Calculated properties

compound	system	theory	remark	result
Si(111), with one H on each top Si atom	etch step (*Si)SiI3 + I(g) → *Si• + SiI4(g) (I• breaking the last Si-Si back bond), 1.15 nm² cell	r²SCAN+rVV10	not checked against measurements; its electronic state is in doubt; without the halogen atom's spin-orbit coupling	reaction energy before product desorption, relative to the separated reactants -0.75 eV
a-SiO2 (4.1 OH/nm²)	reaction [C2H3O2]* + Ru(acac)2(CO)2 → [C2H3O2]Ru(acac)2(CO)* + CO (Ru(acac)2(CO)2 = bis(acetylacetonato)dicarbonylruthenium) at a full inhibitor layer of acetic acid (bound by AcOH + OH* → C2H3O2* + H2O; 3.4 per nm²), lateral cell area: 1.45 nm²	optB88-vdW//r²SCAN+rVV10	not checked against measurements; one patch of a glass that a learned potential made; the slab has a lower form	reaction energy before product desorption, relative to the separated reactants 0.17 eV
splitting of adsorbed CH3F into adsorbed CH3 and one fluorine adatom on the silicon-terminated (10-11) plane of hexagonal MoSi2	-	r²SCAN+rVV10//rev-vdW-DF2	not checked against measurements	reaction energy at infinite separation of the adsorbed species -2.40 eV
surface reaction AlH3F(ads) + RuF4(ads) → RuHF4(ads) + AlH2F(ads) on Al-terminated RuAl(100)	-	RPBE//rev-vdW-DF2	this method puts whole depositions too far uphill	reaction energy at infinite separation of the adsorbed species 0.79 eV
reaction Co(EtCp)2* → Co(cyclo[C(CHCH3)CHCHCHCH])(EtCp)* + H* on Al/Co-terminated CoAl(110)	-	rev-vdW-DF2	this method puts whole depositions too far uphill	reaction energy at infinite separation of the adsorbed species -0.79 eV
reaction N2* → 2 N* on Si-terminated MnP-type RhSi(011) (axes b < a < c)	-	RPBE//rev-vdW-DF2	not checked against measurements	reaction energy at infinite separation of the adsorbed species 1.98 eV
C–O bond scission in cyclo[CH(O)CHCHCHCH]* to give C5H5* and O* on Mo(321)	-	rev-vdW-DF2	not checked against measurements	reaction energy at infinite separation of the adsorbed species -1.87 eV
dissociation of adsorbed CH3NH2 into adsorbed CH2NH2 and H on Ir(111)	-	r²SCAN+rVV10//rev-vdW-DF2	not checked against measurements	reaction energy at infinite separation of the adsorbed species -0.26 eV